DFT results

PBEsol+SOC run on InGdS₂ (R-3m) finished: net spin moment = 1.74 Bohr magnetons per atom
DFT (PBEsol) run on ordered Cd₀.₅Hg₀.₅MnS₂ (I-42m) finished: net spin moment = 1.25 Bohr magnetons per atom